Computed values

* La2Pd3InGe4 (P-4m2): DFT-r2SCAN cell volume per atom 20.4 Å^3/atom